Simulation summary

r²SCAN+rVV10 predicts that RbAmSe2 [R-3m] has a magnetization of 0.55 T and a P(EF) of 100 %.
r²SCAN predicts that LaNiPtGa2 [P4/nmm] has a Vzz(La) of 1.93 ×10²¹ V/m², a La quadrupolar asymmetry parameter ηQ of 0.00, a magnitude of the La quadrupole coupling constant of 9.60 MHz, a highest ν_NQR(La) of 2.06 MHz, a Vzz(Ni) of -2.07 ×10²¹ V/m² and a Ni quadrupolar asymmetry parameter ηQ of 0.00.
r²SCAN predicts that Cs2S2O3·H2O [C2/m] has a Vzz(H) of 3.69 ×10²¹ V/m², a H quadrupolar asymmetry parameter ηQ of 0.14, a magnitude of the H quadrupole coupling constant of 0.255 MHz and a highest ν_NQR(H) of 0.200 MHz.
r²SCAN gives NbV4Fe5 [P4/mmm] a wavelength of the dip in reflectivity of 560 nm and a R at the reflectance dip of 48 %.
r²SCAN+rVV10 gives CsCuZnTe2 [Cmme] a per-atom electron population of the occupied Te(5s) states of 1.8, an occupied Te 5s band centre relative to the VBM of -10.85 eV, a per-atom electron population of the occupied Te(5p) states of 5.0 and an occupied Te 5p band centre relative to the VBM of -2.14 eV.
HSE predicts that CaCuSF [P4/nmm] has a theoretical energy gap of 2.90 eV.
r²SCAN+rVV10 predicts that Rb3Pr2YSe6 [C2/m] has a me* (DOS) of 1.3 m₀, an electron effective density of states (Nc) at 300 K of 3.9e+19 per cm³, a spacing of the two lowest CBs of 0.29 eV, an effective hole mass of 0.79 m₀, a valence-band density-of-states effective mass of 1.5 m₀ and an effective DOS Nv (T = 300 K) of 4.4e+19 per cm³.
r²SCAN+rVV10 predicts that Ag2PbHgCl6 [R3] has a valence-band hole effective mass within the ab plane of 1.9 m₀ and a hole mass parallel to the c-axis of 1.5 m₀.
r²SCAN predicts that RhAu7 [Fm-3m] has a reflectivity at 450 nm of 61 %, a reflectivity at 550 nm of 65 %, a reflectivity at 633 nm of 73 % and a reflectivity at 650 nm of 74 %.
r²SCAN gives Ti2Cu2Au [P4/mbm] a volume-normalized absorption cross section of a small nanosphere in water (400–700 nm) of 14 μm²/μm³ and a volume-normalized absorption cross section of a small nanosphere in water (700–1350 nm) of 4.5 μm²/μm³.
r²SCAN+U predicts that garnet-type Na3Li3Cr2F12 has a formation energy of -3.13 eV per atom.
r²SCAN+rVV10 gives ScThI6 [P-31m] an occupied I 5p band centre relative to the VBM of -3.16 eV.